Task: estimate the r²SCAN result for a (33-1)-oriented monoclinic Hg<sub>2</sub>CdS<sub>3</sub> surface [Cc, #9].
Answer: surface energy γ 0.32 J/m²

Task: estimate the r2SCAN+rVV10 result for a (110)-oriented cubic BAs surface.
Answer: surface energy γ 1.81 J/m²

Task: estimate the r²SCAN result for a (010)-oriented monoclinic BeAl<sub>2</sub>SiN<sub>4</sub> surface [Pc, #7].
Answer: surface energy γ 1.87 J/m²

Task: estimate the r²SCAN result for a (210)-oriented cubic YAl<sub>2</sub> surface [Fd-3m, #227].
Answer: surface energy γ 1.49 J/m²